Computed values

Calculations on random vacancies on the Ru sublattice of RuSi (Pm-3m) (11.8 per 100 lattice sites, or 24% of the Ru sites) with LDA on PBEsol geometries yield a density of states at the Fermi level of 0.28 states/(eV atom).